Task: estimate the r2SCAN on HSE06 geometries result for O_i-La_Al in corundum (Al2O3) (charge +1, spin 1/2, about C1 symmetry, nucleus: O with 3 Al at 1.84 to 1.95 Å and 1 La at 2.52 Å, 3.34 Å from the atom with the most spin).
Answer: quadrupole coupling eQVzz/h of ¹⁷O 2.26 MHz and net spin on the atom (in its Voronoi cell) 0.071 electrons

Task: estimate the PBEsol on HSE06 geometries result for Ti_Hf-Si_Hf in polar orthorhombic HfO2 (Pca21, No. 29) (charge -3, spin 3/2, about C1 symmetry, nucleus: O with 1 Si at 1.68 Å and 2 Hf at 2.17 to 2.22 Å, 3.65 Å from the atom with the most spin) (remark: a state with opposed spins is lower; the ground state is unsure; the electron may be partly the host's own; the sign means little, as η is near 1).
Answer: quadrupole coupling eQVzz/h of ¹⁷O 2.88 MHz

Q: What does DD-PBE0 on HSE06 geometries give for Sc_Zr-Ga_Zr in monoclinic ZrO2 (charge -1, spin 1/2, about C1 symmetry, nucleus: O with 3 Zr at 2.05 to 2.20 Å, 2.73 Å from the atom with the most spin) (remark: this charge is never the stable one; the sign means little, as η is near 1)?
A: The quadrupole coupling eQVzz/h of ¹⁷O is 1.13 MHz.

Q: What does r2SCAN on HSE06 geometries give for V_Mg-Ga_Mg in rock-salt MgO (charge 0, spin 1/2, about Cs symmetry, nucleus: O with 6 Mg at 2.08 to 2.15 Å, 2.95 Å from the atom with the most spin) (remark: HSE06, which gave the structure, may spread the hole too far)?
A: The quadrupole coupling eQVzz/h of ¹⁷O is -0.59 MHz and the net spin on the atom (in its Voronoi cell) is 0.026 electrons.

Q: What does PBEsol on HSE06 geometries give for S_O-Mg_Ga in β-Ga2O3 (charge 0, spin 1/2, on the O site with 3 Ga at a mean 1.91 Å and the Ga site with 6 O at a mean 2.00 Å, about C1 symmetry, nucleus: O with 3 Ga at 1.86 to 2.03 Å and 1 Mg at 2.14 Å, 2.98 Å from the atom with the most spin) (remark: this charge is never the stable one; the sign means little, as η is near 1)?
A: The quadrupole coupling eQVzz/h of ¹⁷O is 3.13 MHz.

Q: What does r2SCAN on HSE06 geometries give for N_O-Al_Si in hafnon (HfSiO4) (charge +1, spin 1/2, about C1 symmetry, nucleus: O with 1 N at 1.43 Å, 1 Si at 1.75 Å and 2 Hf at 2.42 to 2.43 Å, 1.43 Å from the atom with the most spin) (remark: this charge is never the stable one)?
A: The quadrupole coupling eQVzz/h of ¹⁷O is -12.2 MHz and the net spin on the atom (in its Voronoi cell) is 0.053 electrons.